Simulation summary

| Crystal | Symmetry | System | Functional | Remark | Result |
|---|---|---|---|---|---|
| HBr on hydroxylated β-Ga2O3(010) with 5.8 nm⁻² terminal and 5.8 nm⁻² bridging OH | - | coverage 0.73 per nm², intact | r2SCAN+rVV10 | at best metastable, as a reacted form is lower in r2SCAN+rVV10 | d_min(H···O) for Br-H···O hydrogen bonds donated by the adsorbate 1.98 angstrom; maximum adsorption-induced Br–H bond length change 0.029 angstrom |
| the gas-phase insertion Al(CH3)2Cl + SiH2 → Al(SiH2Cl)(CH3)2 | - | - | PW6B95-D3(BJ)//ωB97X-D3(BJ) | the same calculation in ωB97M-V missed its lab check on activation energies | ΔH_TS (298 K, singlet, step 2 of 2, vs. separated reactants) -150.6 kJ/mol |
| LaPdTl | P-62m, hexagonal | r2SCAN structure | HSE06 + Boltzmann transport with a constant mean free path | the same calculation in r2SCAN missed its lab check; so anisotropic that a polycrystal's value can lie far from the mean | apparent charge-carrier density from the modulus of the mean Hall constant at 295 K 1.33 ×10²² cm⁻³; μ_Hall/ℓ (T = 295 K, MFP ℓ in nm) 2.46 cm2/V·s |
| the aqueous cleavage of the Si-O bond of Si(OH)F2-OSiH3 (a cluster model of SiO2) by acetic acid | - | 3 further explicit waters, etchant at 1 mol/L, associative path | ωB97M-V/C-PCM//B3LYP-D4 | this method missed its lab check; the change with temperature is unreliable | log10 of the pseudo-first-order Eyring rate constant per bond in s⁻¹ at 80 °C and 1 mol/L etchant 0.2 |
| CoSi2 | Fm-3m, cubic | Cu diffusing by the vacancy mechanism, on Co's site, paired with a vacancy of Co | r2SCAN meta-GGA | not checked against measurements; an upper bound; activation energies built on it missed their lab check | activation energy for migration in three dimensions 2.70 eV; highest saddle-point energy for solute jumps, relative to the most stable solute–vacancy pair 1.42 eV |
| amorphous In-Ga-Zn oxide (In:Ga:Zn = 3:1:2) | - | O atom (bonded to 2 In and 1 Ga at 1.86 to 2.23 Å), defect-free, quenched sample 2 | HSE06 on r2SCAN geometries | such values missed their lab check; a learned potential made the glass | ¹⁷O C_Q 7.00 MHz |
| bare Mo(110) surface | - | reaction MoCl5 → MoCl4* + Cl* at a full inhibitor layer of 1-octanethiol (bound by OctSH → C8H17S* + ½ H2; 5.9 per nm²), 1.54 nm² cell, gas at 10 Pa | transition-state theory on rev-vdW-DF2//r2SCAN+rVV10 | not checked against measurements; from a constrained structure, not a true saddle; the adsorbed precursor is ionized, so this holds only at about one per cell; the final products' energy is unknown; the top may be a constrained point on the way into the layer; with estimated vibrations | log10 of the site-normalized net reaction rate in s⁻¹ at 250 °C, with competing channels neglected -28.6; log10 of the site-normalized net reaction rate in s⁻¹ at 400 °C, with competing channels neglected -22.4; log10 of the site-normalized net reaction rate in s⁻¹ at 550 °C, with competing channels neglected -18.5 |
| gas-phase dissociative ionization e⁻ + TaF4(OiPr) → TaF3(OiPr)⁺ + F + 2 e⁻ | - | - | PBE0-D3(BJ)//ωB97X-D3(BJ) | not checked against measurements | thermochemical threshold E_th(0 K) 12.31 eV |
| amorphous SiO2 with a surface OH concentration of 4.1 × 10¹⁴ cm⁻² | - | etch step (*O)2SiF2 + CF2(g) → (*O)SiF2-CF2-*O (CF2 inserting into the Si-O back bond; once the site has reacted with 1 HF), at a site with one Si that starts bonded to F at 1.57, F at 1.58, O at 1.59 and O at 1.61 Å, whose 1.61 Å bond breaks, 1.45 nm² cell | transition-state theory on RPBE//r2SCAN+rVV10 | r2SCAN+rVV10 missed its lab check on barriers; one patch of a glass that a learned potential made; one site of one small amorphous model; the surface is metastable, as it has a lower form | base-10 logarithm of the reaction rate in s⁻¹ per unoccupied site, starting from the gaseous reactant at 1 Torr and 25 °C -12.4; base-10 logarithm of the reaction rate in s⁻¹ per unoccupied site, starting from the gaseous reactant at 1 Torr and 250 °C -6.7; base-10 logarithm of the reaction rate in s⁻¹ per unoccupied site, starting from the gaseous reactant at 1 Torr and 600 °C -3.5 |
| gas-phase dissociative ionization e⁻ + 1-C4F8 → CF2CFCF2CF2⁺ + F + 2 e⁻ | - | parent molecule: octafluoro-1-butene | r2SCAN-D4//ωB97X-D3(BJ) | - | thermochemical threshold E_th(0 K) 13.68 eV |
| Si52N56H16 model of Si-rich a-SiN:H with 13% hydrogen content | - | reaction Si-H + HF → Si-F + H2 of one molecule with one Si-H bond, at one 1.47 Å bond picked as typical, with the attacked Si bonded to 1 H and 3 N, and the leaving H to 1 Si | rev-vdW-DF2 on r2SCAN+rVV10 geometries | barely checked against measurements; the glass is a bond-switching model; probably about 0.2 eV too low, to judge by coupled cluster on molecules | transition state energy E_TS (referenced to the free gas and pristine glass) 1.10 eV; activation energy relative to the molecule's lowest-energy state next to the bond 0.79 eV |
| low-density a-InGaZnO4 model with ρ = 5.53 g·cm⁻³ | - | Ga atom (neighbours O at 1.80, 1.81, 1.84 and 1.95 Å; nearest metal Zn at 3.06 Å; 2.32 Å from the defect) at interstitial H (charge +1; as a hydroxyl; nearest metals Ga at 2.3 Å, Zn at 2.6 Å, Zn at 2.9 Å, Zn at 3.6 Å and Zn at 3.6 Å) | HSE06 on r2SCAN geometries | such values missed their lab check; a learned potential made the glass; includes a lasting rearrangement of the glass | ⁷¹Ga C_Q 23.4 MHz; asymmetry η_Q of the quadrupole coupling tensor 0.32 |
| Si(100)-(2×1), with one OH and one H on each dimer, and every OH on the same side of the row | - | Cl atom (bonded to Mo; one of 2 alike) of intact adsorbed MoO2Cl2, coverage 0.85 per nm² | r2SCAN on r2SCAN+rVV10 geometries | at best metastable, as a reacted form is lower | Bader effective charge of chlorine in the ground state -0.53 e; spread of the Cl 2p3/2 initial-state shifts across like atoms (highest minus lowest) 0.17 eV |
| Ba2N | R-3m | r2SCAN structure | r2SCAN meta-GGA | without dispersion, so weakly bound layers or chains may lie too far apart | v_F (Fermi-surface average) 3.64 ×10⁵ m/s |
| amorphous Si3N4 with 4.3 NH2 and 4.3 NH per 100 Å² of surface | - | tricarbonyl(trimethylenemethane)ruthenium adsorbed on a full inhibitor layer of dichlorodimethylsilane (bound by SiMe2Cl2 + H* → SiC2H6Cl* + HCl; 2.6 per nm²), less one molecule per cell,, 1.16 nm² cell | r2SCAN+rVV10 | not checked against measurements; one patch of a glass that a learned potential made; the slab has a lower form | energy change on adsorption of the intact molecule (negative if bound) -0.59 eV |
| [ReO2F2(OH)(H2O)] in water | - | distorted octahedral, singlet | B3LYP-D4/C-PCM with no outer waters | - | shortest Re–F bond length 1.907 angstrom; max. Re-F bond distance 1.957 angstrom; shortest bond length from Re to oxo 1.692 Å; longest bond length from Re to oxo 1.698 Å; bond length R(Re–OH) 1.876 angstrom; rhenium–water bond length 2.305 angstrom |